Calculations on gaseous GaMe2(vinyl) (name: dimethyl(vinyl)gallium) with PBE0-D3(BJ)//ωB97X-D3(BJ) (remark: not checked against measurements; the ion is at best metastable) yield an adiabatic electron affinity EA_ad of 0.02 eV and an anion VDE of 0.73 eV.

With B2GP-PLYP-D3(BJ)//ωB97X-D3(BJ), we obtain for gaseous SO2Cl (name: chlorodioxosulfur) an adiabatic electron affinity EA_ad of 4.15 eV.

With PBE0-D3(BJ)//ωB97X-D3(BJ), we obtain for gaseous IrCl3(NH2) (name: amidotrichloroiridium) (remark: not checked against measurements; a ground state's spin is unsure) an adiabatic electron affinity EA_ad of 3.69 eV and an anion VDE of 3.84 eV.

With r2SCAN-D4//ωB97X-D3(BJ), we obtain for gaseous CH2OH (name: hydroxymethyl radical) (remark: this method's mean absolute error is over its lab check's limit; the ion is at best metastable) an adiabatic electron affinity EA_ad of -0.42 eV.

Calculations on gaseous (CH3)2CNH2 with ωB97M-V//ωB97X-D3(BJ) (remark: not checked against measurements; the ion is at best metastable) yield an adiabatic electron affinity EA_ad of -0.32 eV.

With r2SCAN-D4//ωB97X-D3(BJ), we obtain for gaseous NbF2Cl2 (name: dichlorodifluoroniobium) (remark: not checked against measurements; a ground state's spin is unsure) an adiabatic electron affinity EA_ad of 1.74 eV and an anion VDE of 2.32 eV.

With PBE0-D3(BJ)//ωB97X-D3(BJ), we obtain for gaseous C4F10 (name: decafluorobutane) (remark: not checked against measurements) an adiabatic electron affinity EA_ad (pronounced bond stretching in the anion) of 0.07 eV and a VDE (anion optimizes to a highly stretched structure) of 3.17 eV.

With CCSD(T)//ωB97X-D3(BJ), we obtain for gaseous SiH2F2 (name: difluorosilane) (remark: the ion is at best metastable) an adiabatic electron affinity EA_ad of -0.94 eV.